We ran DFT-PBEsol on cadmium tin phosphide in P-4m2, #115 and found that its B0 is 65 GPa.